Relaxed structures from a DFT study of WS2 (P63/mmc); 2H polytype, in tension along [10-10]

They can include metastable forms, forms that only their symmetry keeps from distorting, and reference structures, such as a clean host or a free molecule. Many lattices were held, and may come from another functional.

The crystal (WS2), relaxed in r2SCAN+rVV10 with its tensile strain held at 1% and its other strains free:
{"group": "Cmcm", "cell": {"a": 3.163, "b": 5.546, "c": 12.465}, "sites": [["S", "8f", 0, 0.334, 0.125], ["W", "4c", 0, 0.3333, 0.75]]}

The crystal (WS2), relaxed in r2SCAN+rVV10 with its tensile strain held at 2.5% and its other strains free:
{"group": "Cmcm", "cell": {"a": 3.153, "b": 5.628, "c": 12.436}, "sites": [["S", "8f", 0, 0.3355, 0.1253], ["W", "4c", 0, 0.3327, 0.75]]}

The crystal (WS2), relaxed in r2SCAN+rVV10 with its tensile strain held at 5% and its other strains free:
{"group": "Cmcm", "cell": {"a": 3.139, "b": 5.766, "c": 12.378}, "sites": [["S", "8f", 0, 0.1616, 0.6256], ["W", "4c", 0, 0.1692, 0.25]]}

The crystal (WS2), relaxed in r2SCAN+rVV10 with its tensile strain held at 7.5% and its other strains free:
{"group": "Cmcm", "cell": {"a": 3.123, "b": 5.903, "c": 12.321}, "sites": [["S", "8f", 0, 0.1596, 0.1259], ["W", "4c", 0, 0.1703, 0.75]]}

The crystal (WS2), relaxed in r2SCAN+rVV10 with its tensile strain held at 10% and its other strains free:
{"group": "Cmcm", "cell": {"a": 3.109, "b": 6.04, "c": 12.266}, "sites": [["S", "8f", 0, 0.3417, 0.6261], ["W", "4c", 0, 0.3288, 0.25]]}

The crystal (WS2), relaxed in r2SCAN+rVV10 with its tensile strain held at 12.5% and its other strains free:
{"group": "Cmcm", "cell": {"a": 3.095, "b": 6.177, "c": 12.217}, "sites": [["S", "8f", 0, 0.1566, 0.6264], ["W", "4c", 0, 0.1727, 0.25]]}

The crystal (WS2), relaxed in r2SCAN+rVV10 with its tensile strain held at 15% and its other strains free:
{"group": "Cmcm", "cell": {"a": 3.081, "b": 6.315, "c": 12.171}, "sites": [["S", "8f", 0, 0.3456, 0.1268], ["W", "4c", 0, 0.3248, 0.75]]}

The crystal (WS2), relaxed in r2SCAN+rVV10 with its tensile strain held at 17.5% and its other strains free:
{"group": "Cmcm", "cell": {"a": 3.069, "b": 6.452, "c": 12.131}, "sites": [["S", "8f", 0, 0.1521, 0.6271], ["W", "4c", 0, 0.1782, 0.25]]}

The crystal (WS2), relaxed in r2SCAN+rVV10 with its tensile strain held at 20% and its other strains free:
{"group": "Cmcm", "cell": {"a": 3.056, "b": 6.589, "c": 12.092}, "sites": [["S", "8f", 0, 0.15, 0.6273], ["W", "4c", 0, 0.1816, 0.25]]}

The crystal (WS2), relaxed in r2SCAN+rVV10 with its tensile strain held at 22.5% and its other strains free:
{"group": "Cmcm", "cell": {"a": 3.045, "b": 6.727, "c": 12.05}, "sites": [["S", "8f", 0, 0.3517, 0.1274], ["W", "4c", 0, 0.3149, 0.75]]}

The crystal (WS2), relaxed in r2SCAN+rVV10 with its tensile strain held at 30% and its other strains free:
{"group": "Cmcm", "cell": {"a": 3.017, "b": 7.138, "c": 11.948}, "sites": [["S", "8f", 0, 0.1448, 0.1271], ["W", "4c", 0, 0.1993, 0.75]]}

The crystal (WS2), relaxed in r2SCAN+rVV10 with its tensile strain held at 25% and its other strains free:
{"group": "Cmcm", "cell": {"a": 3.035, "b": 6.864, "c": 12.005}, "sites": [["S", "8f", 0, 0.3526, 0.1273], ["W", "4c", 0, 0.3112, 0.75]]}

The crystal (WS2), relaxed in r2SCAN+rVV10 with its tensile strain held at 27.5% and its other strains free:
{"group": "Cmcm", "cell": {"a": 3.025, "b": 7.001, "c": 11.972}, "sites": [["S", "8f", 0, 0.3539, 0.1272], ["W", "4c", 0, 0.3063, 0.75]]}

The crystal (WS2), relaxed in rev-vdW-DF2 with its tensile strain held at 1% and its other strains free:
{"group": "Cmcm", "cell": {"a": 3.164, "b": 5.547, "c": 12.411}, "sites": [["S", "8f", 0, 0.3341, 0.6233], ["W", "4c", 0, 0.3333, 0.25]]}

The crystal (WS2), relaxed in rev-vdW-DF2 with its tensile strain held at 2.5% and its other strains free:
{"group": "Cmcm", "cell": {"a": 3.154, "b": 5.629, "c": 12.381}, "sites": [["S", "8f", 0, 0.3356, 0.6236], ["W", "4c", 0, 0.3327, 0.25]]}

The crystal (WS2), relaxed in rev-vdW-DF2 with its tensile strain held at 5% and its other strains free:
{"group": "Cmcm", "cell": {"a": 3.14, "b": 5.766, "c": 12.326}, "sites": [["S", "8f", 0, 0.3385, 0.6239], ["W", "4c", 0, 0.3312, 0.25]]}

The crystal (WS2), relaxed in rev-vdW-DF2 with its tensile strain held at 7.5% and its other strains free:
{"group": "Cmcm", "cell": {"a": 3.126, "b": 5.903, "c": 12.267}, "sites": [["S", "8f", 0, 0.3416, 0.6243], ["W", "4c", 0, 0.3291, 0.25]]}

The crystal (WS2), relaxed in rev-vdW-DF2 with its tensile strain held at 10% and its other strains free:
{"group": "Cmcm", "cell": {"a": 3.116, "b": 6.041, "c": 12.201}, "sites": [["S", "8f", 0, 0.3435, 0.6246], ["W", "4c", 0, 0.3277, 0.25]]}

The crystal (WS2), relaxed in rev-vdW-DF2 with its tensile strain held at 12.5% and its other strains free:
{"group": "Cmcm", "cell": {"a": 3.1, "b": 6.178, "c": 12.152}, "sites": [["S", "8f", 0, 0.3451, 0.1249], ["W", "4c", 0, 0.3265, 0.75]]}

The crystal (WS2), relaxed in rev-vdW-DF2 with its tensile strain held at 15% and its other strains free:
{"group": "Cmcm", "cell": {"a": 3.091, "b": 6.315, "c": 12.101}, "sites": [["S", "8f", 0, 0.346, 0.1253], ["W", "4c", 0, 0.3255, 0.75]]}

The crystal (WS2), relaxed in rev-vdW-DF2 with its tensile strain held at 17.5% and its other strains free:
{"group": "Cmcm", "cell": {"a": 3.078, "b": 6.453, "c": 12.064}, "sites": [["S", "8f", 0, 0.3486, 0.6257], ["W", "4c", 0, 0.3224, 0.25]]}

The crystal (WS2), relaxed in rev-vdW-DF2 with its tensile strain held at 20% and its other strains free:
{"group": "Cmcm", "cell": {"a": 3.068, "b": 6.59, "c": 12.026}, "sites": [["S", "8f", 0, 0.3517, 0.626], ["W", "4c", 0, 0.3184, 0.25]]}

The crystal (WS2), relaxed in rev-vdW-DF2 with its tensile strain held at 22.5% and its other strains free:
{"group": "Cmcm", "cell": {"a": 3.053, "b": 6.727, "c": 11.991}, "sites": [["S", "8f", 0, 0.3543, 0.6263], ["W", "4c", 0, 0.3145, 0.25]]}

The crystal (WS2), relaxed in rev-vdW-DF2 with its tensile strain held at 25% and its other strains free:
{"group": "Cmcm", "cell": {"a": 3.044, "b": 6.864, "c": 11.943}, "sites": [["S", "8f", 0, 0.3553, 0.6263], ["W", "4c", 0, 0.3113, 0.25]]}

The crystal (WS2), relaxed in rev-vdW-DF2 with its tensile strain held at 30% and its other strains free:
{"group": "Cmcm", "cell": {"a": 3.028, "b": 7.139, "c": 11.858}, "sites": [["S", "8f", 0, 0.3574, 0.1259], ["W", "4c", 0, 0.3018, 0.75]]}

The crystal (WS2), relaxed in rev-vdW-DF2 with its tensile strain held at 32.5% and its other strains free:
{"group": "Cmcm", "cell": {"a": 3.021, "b": 7.276, "c": 11.836}, "sites": [["S", "8f", 0, 0.3585, 0.6255], ["W", "4c", 0, 0.2953, 0.25]]}

The crystal (WS2), relaxed in rev-vdW-DF2 with its tensile strain held at 27.5% and its other strains free:
{"group": "Cmcm", "cell": {"a": 3.035, "b": 7.002, "c": 11.897}, "sites": [["S", "8f", 0, 0.3563, 0.6261], ["W", "4c", 0, 0.3068, 0.25]]}
